First-principles data

Task: estimate the r2SCAN, Reuss's bound at 300 K result for Cu2S (P43212).
Answer: Reuss bulk modulus KR at room temperature (r2SCAN) 93.2 GPa

Task: estimate the HSE06 hybrid DFT result for spinel In₂CdS₄.
Answer: theoretical min. direct gap 2.43 eV
Experiment gives it a smallest direct gap of 2.62 eV (spinel, 300 K, allowed transition, optical).

Task: estimate the r2SCAN+rVV10 result for Ruddlesden-Popper SnSr₂O₄ (I4/mmm, tetragonal).
Answer: mass per unit volume 5.78 g/cc, decomposition energy (negative if stable) 5 meV/atom and atomisation energy per atom 5.39 eV/atom

Q: What does r2SCAN meta-GGA give for La2B3N3 (P-62m)?
A: The atomic volume is 14.2 Å3/atom.